Crystal  Symmetry  Case  Theory  Calculated direct gap Eg,dir [eV]
MoSn2  P6222  +1.6% biaxial strain in the (0001) plane  r2SCAN  0.405